According to r2SCAN, a neutral C vacancy in Hf4GeC2Bi [P-6m2] (32-atom cell) has a density of states within about 0.4 eV of the Fermi energy of 0.449 states/eV per atom. According to r2SCAN+D3(BJ), a neutral vacancy on the antimony sublattice in Bi₂Sb₂Se₃Te₃ [C2/m, #12] (30-atom cell, μi = μi(pure element)) (remark: doubtful) has a defect formation enthalpy ΔHf of 2.19 eV. At the HSE12 level, the (110) face of Pt₅Co₃Fe₂ [P4/mmm, #123] (7.6 Å slab) (remark: doubtful: the cells may be in different spin or electronic states, so their differences needn't come from the stated change) shows a magnetization M of 1.58 μB per atom. At the BLYP level, Ge₅SSe₃Te [R3m, #160] shows a mh* (harmonic average over directions) of 0.366 m_e.